Calculated properties

Compound	Symmetry	Method	Volume [Å³ per atom]
Ag15Ge2P15N32	P2	r2SCANh	11.1
PrRhS3	R-3	DFT (r2SCAN)	22.0
Ti8N9	I4/mmm	DFT (r2SCAN)	9.8
Tl3InO6	Ibca	hybrid DFT (HSE06)	14.2
In2Nb4N3	P-6m2	DFT (r2SCAN)	14.2
TiCu2As2	P-3m1	r2SCAN+rVV10	15.7
AcVO3	I4/mcm	hybrid DFT (HSE06)	12.5
BPH	P-3m1	DFT (r2SCAN)	11.9
Ta3AsS6	P6_322	DFT (r2SCAN)	18.9
Tl4Zr2Si3O12	R-3c	DFT (r2SCAN)	14.6
AlTi2Se4	Pm	r2SCAN+rVV10	21.5
Nb5Ga2C4	P63/mmc	DFT (PBEsol)	13.1